With DFT-r2SCAN, we obtain for Hf6MnSb2 [P-62m] an elastic constant (C11) of 213 GPa, an elastic constant (C12) of 99.8 GPa, an elastic constant (C13) of 81.6 GPa, an elastic constant (C33) of 148 GPa and an elastic constant (C44) of 87.7 GPa.
With DFT-r2SCAN, we obtain for antiperovskite SnYb3O [Pm-3m] an elastic constant (C11) of 138 GPa, an elastic constant (C12) of 35.8 GPa and an elastic constant (C44) of 53.5 GPa.
With DFT-r2SCAN, we obtain for Zn3AuCa [I4mm] an elastic constant (C11) of 77.2 GPa, an elastic constant (C12) of 60.3 GPa, an elastic constant (C13) of 66.2 GPa, an elastic constant (C33) of 109 GPa, an elastic constant (C44) of 25.8 GPa and an elastic constant (C66) of 25.2 GPa.
With DFT-r2SCAN, we obtain for double perovskite ReSr2LiO6 [Fm-3m] an elastic constant (C11) of 164 GPa, an elastic constant (C12) of 75.8 GPa and an elastic constant (C44) of 74.6 GPa.
Calculations on Sn4Au2Ni [C2/m] with DFT-r2SCAN yield an elastic constant (C11) of 162 GPa, an elastic constant (C12) of 50.6 GPa, an elastic constant (C13) of 51.8 GPa, an elastic constant (C22) of 122 GPa, an elastic constant (C23) of 75.9 GPa and an elastic constant (C33) of 118 GPa.
Calculations on Sn6NiSc2 [Cmmm] with DFT-r2SCAN yield an elastic constant (C44) of 39.3 GPa, an elastic constant (C55) of 56.9 GPa and an elastic constant (C66) of 44.2 GPa.
Calculations on TaMoC [P3m1] with DFT-r2SCAN yield an elastic constant (C11) of 512 GPa, an elastic constant (C12) of 132 GPa, an elastic constant (C13) of 168 GPa, an elastic constant (C33) of 512 GPa, an elastic constant (C44) of 136 GPa and an elastic constant (C14) of 30.8 GPa.
With r2SCAN+U, we obtain for 2H-BaNiO3 [P63/mmc] an elastic constant (C11) of 172 GPa, an elastic constant (C12) of 65.7 GPa, an elastic constant (C13) of 37.0 GPa, an elastic constant (C33) of 275 GPa and an elastic constant (C44) of 6.3 GPa.